Calculated properties

Formula; System; Functional; Remark; Classical barrier for nonradiative electron capture in the 0 charge state [eV]
3R-MoS2; hydrogen incorporated on the sulfur sublattice (H_S), 3a site, CN = 3 (Mo), d_avg = 2.40 Å; DD-RSH-CAM; this method missed its lab check on levels; 1.20